First-principles data

Task: estimate the r2SCAN on r2SCAN+rVV10 geometries result for a surface Hf atom (bonded to 6 O, and to O of the adsorbate; 1.2 Å below the adsorbate-free surface's top heavy atom) beside reacted tBuOH (split into C4H9O (on Hf) and H (on O)) on bare m-HfO2(-111) surface (adsorbate coverage of 0.76 per nm²) (remark: other products may be lower).
Answer: Bader charge on Hf in the ground state 2.63 e and atoms-in-molecules (AIM) charge on Hf with the core vacancy present and its charge counted 2.77 e